When the gas-phase reaction Cr(CO)5(NH3) → Cr(CO)5 + NH3 is calculated with ωB97M-V//PBE0-D3(BJ) (remark: this method missed its lab check), the DH_298 (bond dissociation enthalpy) is 112.0 kJ mol⁻¹, the Gibbs free energy change of the reaction at 298 K and 1 bar is 68 kJ mol⁻¹, the Gibbs free energy change of the reaction at 500 K and 1 bar is 37 kJ mol⁻¹ and the Gibbs free energy change of the reaction at 700 K and 1 bar is 7 kJ mol⁻¹.
We ran PBE0-D3(BJ)//ωB97X-D3(BJ) on gaseous SnMe(NH2)3 (name: triamido(methyl)tin) (remark: not checked against measurements; the ion is at best metastable) and found that its adiabatic electron affinity (EA_a) is -0.12 eV and its vertical photodetachment energy of the anion is 1.04 eV.
We ran r²SCAN on a Zn atom (bonded to 4 O and 1 H; to 4 O without the defect; 2.19 Å from the defect) at interstitial H (charge -1; as H on metal; nearest metals In at 1.8 Å, Zn at 2.2 Å, Zn at 2.9 Å, Zn at 2.9 Å and Ga at 3.1 Å) in a-InGaZnO (In:Ga:Zn = 1:3:2) (remark: not checked against measurements; a learned potential made the glass; usually not the lowest form at this charge; includes a lasting rearrangement of the glass; without the cell's charged background, about 0.2 eV higher per unit of positive charge; with the core hole its sign may differ) and found that its initial-state ΔBE(Zn 1s) vs. the Zn mean in the defect-free film is 0.43 eV and its initial-state ΔBE(Zn 1s) vs. the same atom without the defect is -0.09 eV.
When the decomposition of adsorbed cyclo[C(CHC)CCCHCH] to adsorbed cyclo[CCCCHCH] and adsorbed CHC on Ru(10-15) is calculated with harmonic transition-state theory on rev-vdW-DF2 (remark: this method missed its lab check on barriers), the log10(k1/s⁻¹), forward step, T = 200 °C is 1.8, the log10(k1/s⁻¹), forward step, T = 300 °C is 3.8, the log10(k1/s⁻¹), forward step, T = 400 °C is 5.2 and the 300 °C reverse rate constant per site at unit coverages, log10(k/s⁻¹) is 3.4.
When yttrium on the silicon site (Y_Si) in zincblende Si0.5Ge0.5 (space group F-43m) (ordered alloy, lowest-energy configuration for each charge state) is calculated with DD-r2SCAN (remark: not checked against measurements), the (1-/0) acceptor level above the valence band is 0.39 eV, the ∂(ε(0/-1) − E_VBM)/∂P is -26 meV/GPa and the d[EC − ε(0/-1)]/dP is 10 meV/GPa.
When the reaction CH* → C* + H* on Si-terminated tetragonal WSi2(112) is calculated with RPBE//rev-vdW-DF2 (remark: the surface itself rearranges), the reaction barrier measured from the adsorbed reactant is 1.91 eV.
When the gas-phase reaction GeH2(OMe2) → GeH2 + Me2O is calculated with PBE0-D3(BJ) (remark: not checked against measurements), the DH_298 (bond dissociation enthalpy) is 69.4 kJ mol⁻¹ and the reaction entropy at 298 K and 1 bar is 133 J/(mol K).
When the reaction Mo(cyclo[CCHCHCHCH])(Cp)* → Mo(Cp)* + cyclo[CCHCHCHCH]* on Mo(321) is calculated with harmonic transition-state theory on optB88-vdW//rev-vdW-DF2 (remark: the same calculation in rev-vdW-DF2 missed its lab check on barriers), the log10(k1/s⁻¹), forward step, T = 200 °C is 9.2, the log10(k1/s⁻¹), forward step, T = 300 °C is 9.9, the log10(k1/s⁻¹), forward step, T = 400 °C is 10.3 and the 300 °C reverse rate constant per site at unit coverages, log10(k/s⁻¹) is 9.2.
We ran r2SCAN ΔSCF on r2SCAN+rVV10 geometries on an Al atom (bonded to O and 2 C, and to O of the surface) of intact adsorbed AlMe2(OiPr) on InGaZnO4 (amorphous, bare surface) (at a coverage of 0.86/nm²) (remark: not checked against measurements; one small patch, and a learned potential made the glass) and found that its Al 2p3/2 binding energy shift vs. gaseous dimethylaluminum isopropoxide (reference Al bonded to O and 2 C) is -0.87 eV, its initial-state part of the Al 2p3/2 shift (relative to Al bonded to O and 2 C in gaseous AlMe2(OiPr)) is 0.26 eV and its final-state (screening) part of the Al 2p3/2 shift (relative to Al bonded to O and 2 C in gaseous AlMe2(OiPr)) is -1.13 eV.
We ran r2SCAN+rVV10 on an F atom (in F4H3MoN2; bonded to Mo; accepting 2 H bonds from N; one of 3 alike) of the adsorbed product of the step N-MoF5* + N2H4 → N-MoF4(NHNH2)* + HF (earlier: MoF6 binds at N-H and loses F as HF) on β-Si3N4(0001) with 6.0 NH2 and 6.0 NH per nm² (coverage 0.67 per nm²) (remark: the product may have lower forms) and found that its d(F–Mo) is 1.97 Å, its shortest d(H···A) of the accepted N–H···A hydrogen bonds is 2.09 Å and its Δz above the uppermost heavy atom of the adsorbate-free surface is 0.6 Å.
We ran HSE06 (partly with r2SCAN force constants) + T-matrix and Boltzmann transport on interstitial Mg in alpha-Al2O3 (space group R-3c) (charge +2, no free-carrier scattering, 1e20 defects/cm³) (remark: the same calculation in r2SCAN missed its lab check on dopants that give free carriers; the defect's scattering is probably a little low) and found that its average phonon-defect scattering rate at 2 THz due to force-constant changes only is 0.73 ns⁻¹, its average phonon-defect scattering rate at 3 THz due to force-constant changes only is 3.8 ns⁻¹, its average phonon-defect scattering rate at 4 THz due to force-constant changes only is 13 ns⁻¹, its average phonon-defect scattering rate at 6 THz due to force-constant changes only is 110 ns⁻¹, its average phonon-defect scattering rate at 8 THz due to force-constant changes only is 180 ns⁻¹ and its average phonon-defect scattering rate at 12 THz due to force-constant changes only is 190 ns⁻¹.
We ran rev-vdW-DF2 on Ti(NH2)F* on N/Ti-terminated TiN(100) and found that its N-H bond length of the adsorbed species is 1.02 Å.
We ran a collision-limit estimate on ωB97M(2)//PBE0-D3(BJ) on the gas-phase reaction Mg(acac)2(py) → Mg(acac)2 + pyridine (acac: acetylacetonato, py: pyridine) (remark: not checked against measurements) and found that its log10 of an upper bound on the high-pressure rate constant in s⁻¹ at 200 °C is 11.1 and its log10 of an upper bound on the high-pressure rate constant in s⁻¹ at 300 °C is 12.4.
We ran PBEsol on polar orthorhombic HfO2 (space group 29) with a cation-site Sn fraction of 25% (σ = 0, Hf24Sn8O64 SQS (one configuration), monodomain, direction 1 = longest axis, direction 3 = +P defined from the fluorite structure) (remark: not checked against measurements) and found that its piezoelectric modulus e33 is -2.56 C/m², its piezoelectric modulus e31 is -4.12 C/m², its piezoelectric modulus e32 is -2.15 C/m², its piezoelectric modulus e15 is -0.66 C/m² and its piezoelectric modulus e24 is 0.24 C/m².
We ran rev-vdW-DF2 on aluminum adatom on the (111) surface of copper and found that its shortest adsorbate-to-substrate Al–Cu bond distance is 2.42 Å.
We ran r2SCAN-D4/SMD//B3LYP-D4 with no outer waters on the aqueous conversion of [Y(C2H5O7P2)(OH)(H2O)6]⁻ (dodecahedral, singlet, ligand bound by 1 phosphoryl O, protonated at alcohol O and phosphoryl O) to [Y(C2H5O7P2)(OH)(H2O)5]⁻ (square antiprismatic, singlet, ligand bound by 2 phosphoryl O, protonated at alcohol O and phosphoryl O) (balanced by liquid water; ligand, in any protonation state: 1-hydroxyethane-1,1-diphosphonate) (remark: not checked against measurements) and found that its ΔG°(25 °C) is -7.7 kJ mol⁻¹.